DFT results

A pair made of B on a lattice site and the Fe interstitial (B_Si–Fe_i) in Si (charge +1, spin 2, about Cs symmetry, nucleus: Si with 4 Si at 2.36 to 2.40 Å and 1 Fe at 2.87 Å, 2.87 Å from the atom with the most spin, mean of 2 alike) was studied in r²SCAN on HSE06 geometries, where its local spin population from Voronoi analysis equals -0.001 electrons.

Within PBEsol on HSE06 geometries, F on C's site next to a vacancy of Si in 4H-SiC (space group P63mc) (4H polytype, charge +1, spin 1, on the hexagonal site of Si and the quasi-cubic site of C, about Cs symmetry, nucleus: Si with 4 C at 1.83 to 1.91 Å, 1.83 Å from the atom with the most spin, mean of 2 alike, the lower in isotropic coupling's size of 2 such) is found to have a local spin population from Voronoi analysis of 0.011 electrons.

Within DD-PBE0 on HSE06 geometries, a pair made of Al substituting for Si and C substituting for Si (Al_Si–C_Si) in alpha-quartz SiO2 (space group P3221) (charge +1, spin 1, about C1 symmetry, nucleus: Si with 4 O at 1.60 to 1.66 Å, 1.66 Å from the atom with the most spin) is found to have a local spin population from Voronoi analysis of -0.003 electrons.

A pair made of Mg substituting for Hf and N substituting for O (Mg_Hf–N_O) in monoclinic HfO2 (space group P21/c) (charge +2, spin 1/2, on the O site with 3 Hf at a mean 2.08 Å, about C1 symmetry, nucleus: Hf with 6 O at 2.00 to 2.26 Å and 1 N at 2.61 Å, 2.61 Å from the atom with the most spin) was studied in PBEsol on HSE06 geometries, where its local spin population from Voronoi analysis equals 0.030 electrons.

The N vacancy (V_N) in β-Si3N4 (space group P63/m) (charge 0, spin 1/2, on the N site with 3 Si at a mean 1.73 Å, about Cs symmetry, nucleus: Si with 3 N at 1.76 to 1.80 Å, 3.02 Å from the atom with the most spin) was studied in HSE06 hybrid DFT, where its local spin population from Voronoi analysis equals 0.102 electrons, its spin-up minus spin-down s occupation in the atom's PAW sphere equals 0.017 electrons, its p-orbital spin population in the atom's PAW sphere equals 0.022 electrons and its d contribution to the site's PAW-sphere spin magnetisation equals 0.010 electrons.